Calculations on Ir5RhCo4 [Amm2] with GGA-PBEsol yield an average distance from Ir to its 12 nearest neighbors of 2.614 Å.
With GGA-PBEsol, we obtain for IrRh5Co4 [Cmmm] (remark: not the ground state) an average distance from Ir to its 12 nearest neighbors of 2.580 Å.
With r²SCAN, we obtain for Ir2Rh2Cu [Cm] an average distance from Ir to its 12 nearest neighbors of 2.674 Å and an average distance from Rh to its 12 nearest neighbors of 2.677 Å.